Pd2Ge (P63/mmc) was studied in GGA-PBE, where its ΔHf equals -0.39 eV/atom.
TiIrO4 (Pmmm) was studied in GGA-PBE, where its ΔHf equals -1.89 eV/atom.